Crystal; Symmetry; System; Theory; Remark; Result
ZnNiRhSc; F-43m, #216; -; HSE06; -; lowest zone-center optical phonon frequency (negative if imaginary) 165.6 1/cm
NaSbSe2; R-3m, #166; in the unit cell of NaGdSe2; PBEsol; -; lowest zone-center optical phonon frequency (negative if imaginary) 70.37 1/cm
Au6Nb2Ta; R-3m, #166; at 2 GPa; r2SCAN; -; lowest zone-center optical phonon frequency (negative if imaginary) 52.30 1/cm
GaIn5As3PSb2; P1, #1; (010) plane strained biaxially by -2.4%; PBEsol; -; lowest zone-center optical phonon frequency (negative if imaginary) 35.93 1/cm
InMn; P6/mmm, #191; -; HISS; -; lowest zone-center optical phonon frequency (negative if imaginary) 53.47 1/cm
V2TiTa3C6; P4mm, #99; -; PET-OMat-S (machine-learned potential); -; lowest zone-center optical phonon frequency (negative if imaginary) 90.47 1/cm
2H-WS2; -; shear strain of +1.12% between the [11-20] and [0001] directions; BEEF-vdW; -; lowest zone-center optical phonon frequency (negative if imaginary) 15.47 1/cm
Sn2HgPb2S5; R-3m, #166; -; r2SCAN; -; lowest zone-center optical phonon frequency (negative if imaginary) -35.05 1/cm
CuNiTa; P-6m2, #187; -; HSE06; -; lowest zone-center optical phonon frequency (negative if imaginary) 73.16 1/cm
ordered Mg0.5Zn0.5S0.5Se0.5; P-4m2, #115; (001) plane strained biaxially by +1%; r2SCAN; -; "lowest zone-center optical phonon frequency (negative if imaginary) 58.66 1/cm; one-third of the trace of the high-frequency dielectric tensor 4.892; mean long-wavelength refractive index 2.212; Δn (n_e − n_o) -0.043"
Ti4GaSn; P-6m2; -3% biaxial strain in the (11-20) plane; PET-OMAD-S (machine-learned potential); -; lowest zone-center optical phonon frequency (negative if imaginary) 73.36 1/cm
orthorhombic CuGeO3; -; +1% biaxial strain in (001), no Poisson relaxation; MACE-MPA-0+D3(BJ) (machine-learned potential); not the ground state; lowest zone-center optical phonon frequency (negative if imaginary) 50.11 1/cm
IrKTe2; P6_3/mmc, #194; -; r2SCAN; -; "lowest zone-center optical phonon frequency (negative if imaginary) 23.02 1/cm; one-third of the trace of the high-frequency dielectric tensor 10.75; mean long-wavelength refractive index 3.279"
RbLiZn3O4; Cm; -; r2SCAN; -; lowest zone-center optical phonon frequency (negative if imaginary) 95.32 1/cm
NbHfZrN3; P3m1, #156; (0001) plane strained biaxially by -0.75%; PET-OMat-S (machine-learned potential); -; lowest zone-center optical phonon frequency (negative if imaginary) 112.9 1/cm
InPdAu2; I4/mmm, #139; -; PET-OMat-S (machine-learned potential); -; lowest zone-center optical phonon frequency (negative if imaginary) 53.45 1/cm
Sn2GaPtBa; Imm2, #44; -; r2SCAN; -; lowest zone-center optical phonon frequency (negative if imaginary) 35.62 1/cm
SnCdZnO3; P-3m1; -; PBEsol; -; lowest zone-center optical phonon frequency (negative if imaginary) -85.08 1/cm
TaBa2O4; I4/mmm, #139; -; r2SCAN; -; lowest zone-center optical phonon frequency (negative if imaginary) 93.67 1/cm
Li4KNBr2; R-3m, #166; -; HSE06; -; lowest zone-center optical phonon frequency (negative if imaginary) 66.98 1/cm
Al2Mg6N; Fm-3m, #225; -; LDA; -; lowest zone-center optical phonon frequency (negative if imaginary) 113.3 1/cm
ZrCaGeO5; C2/c, #15; (001) plane strained biaxially by -1.6%; PBEsol; -; "lowest zone-center optical phonon frequency (negative if imaginary) -54.77 1/cm; one-third of the trace of the high-frequency dielectric tensor 3.964; mean long-wavelength refractive index 1.991"
AlCuAu2; Cmmm, #65; -; PET-OMat-S (machine-learned potential); -; lowest zone-center optical phonon frequency (negative if imaginary) 36.61 1/cm
Na3PTe4; I-43m, #217; -; PBEsol; -; lowest zone-center optical phonon frequency (negative if imaginary) 19.67 1/cm